When Mn at the Ga position neighboring H in an interstitial position in alpha-GaN (charge +1, spin 2, about Cs symmetry, nucleus: Ga with 4 N at 1.91 to 1.99 Å and 1 Mn at 2.72 Å, 2.72 Å from the atom with the most spin, mean of 2 alike) is calculated with hybrid DFT (HSE06) (remark: the isotropic part lacks core polarization), the isotropic hf interaction constant a of ⁶⁹Ga is 7.81 MHz and the ⁶⁹Ga anisotropic hyperfine parameter b (A∥ = a + 2b) is 0.97 MHz.